When trigonal W2GaAlY2O12 (P-3, No. 147) is calculated with PET-OMAD-S (machine-learned potential), the K0 is 100 GPa.

We ran MACE-MPA-0+D3(BJ) (machine-learned potential) on InSiS3 (C2/m) and found that its K0 is 38 GPa.